First-principles data

LAK on r2SCAN geometries gives an O atom (neighbours Ga at 1.89 Å (which has 4 O), In at 2.10 Å (4 O), In at 2.14 Å (3 O); 2.63 Å from the defect) at an O vacancy holding one H (charge 0; as H on metal; the missing O was bonded to 2 In and 1 Ga; nearest metals Ga at 1.6 Å, In at 2.3 Å, In at 3.2 Å, Ga at 3.3 Å and In at 3.6 Å) in low-density amorphous InGaZnO₄ (4.75 g/cm³) (remark: a learned potential made the glass; this form is never the stable one in HSE06) a s-projected atomic spin population (PAW sphere) of 0.012 electrons and a p-electron spin moment of the atom within its PAW sphere of 0.064 electrons.